[HSE06 on r²SCAN geometries] a-GaZnO (Ga:Zn = 2:1), O atom (bonded to 2 Ga and 1 Zn; 3.44 Å from the defect) at an O vacancy (charge +2; the missing O was bonded to 2 Ga and 1 Zn; nearest metals Zn at 2.4 Å, Ga at 2.5 Å, Ga at 2.8 Å, Ga at 2.9 Å and Zn at 3.3 Å) (remark: such values missed their lab check; a learned potential made the glass): quadrupole coupling C_Q of ¹⁷O = -4.11 MHz